Formula, Symmetry, Theory, Surface formation energy [J m-2]
(110)-oriented NaCaP surface, "P4/nmm, no. 129", r2SCAN, 0.6
(102)-oriented Be₂GaAl₅Si₂N₁₀ surface, "P2₁, no. 4", r2SCAN, 2.1
(01-13)-oriented LiBiSe₂ surface, "P3m1, no. 156", r2SCAN+rVV10, 0.4
(310)-oriented A15 triniobium aluminide surface, "Pm-3n, no. 223", PBEsol, 2.4